CeLaCo2Si2 (P4mm), +1% biaxial strain in the (001) plane
functional: PET-OMat-S (machine-learned potential)
strain energy: 1.980 meV/atom
direction-averaged in-plane stress σip (positive for tension): 1.481 GPa

Sc2In3AlN6 (Pm, No. 6), +1% [100] uniaxial strain
functional: r²SCAN
strain energy: 0.978 meV/atom
σ (uniaxial, tension positive): 2.927 GPa

BaReO3 (P63mc, No. 186), biaxial ε∥ = +1%, (0001) plane
functional: PET-OMAD-S (machine-learned potential)
strain energy: 1.165 meV/atom
direction-averaged in-plane stress σip (positive for tension): 1.210 GPa

SrCaAl2O6 (P4/mmm, No. 123), -1.5% [001] uniaxial strain
functional: MACE-MPA-0 (machine-learned potential)
strain energy: 1.359 meV/atom
σ (uniaxial, tension positive): -2.669 GPa

trigonal Te (P3121), -2.25% uniaxial strain along [11-20], other dimensions held
functional: PBE
strain energy: 2.092 meV/atom
σ (uniaxial, tension positive): -0.884 GPa

Zr4CP4 (I4/mmm), -0.75% biaxial strain in the (001) plane
functional: PBEsol
strain energy: 1.460 meV/atom
direction-averaged in-plane stress σip (positive for tension): -1.323 GPa

Zn6S5Se (P-4m2, No. 115), +3% [110] uniaxial strain
functional: PET-OMat-S (machine-learned potential)
strain energy: 3.500 meV/atom
σ (uniaxial, tension positive): 1.818 GPa

Ti2InC MAX phase, +0.75% [11-20] uniaxial strain
functional: PET-MAD-S 1.6 (machine-learned potential)
strain energy: 0.575 meV/atom
σ (uniaxial, tension positive): 1.680 GPa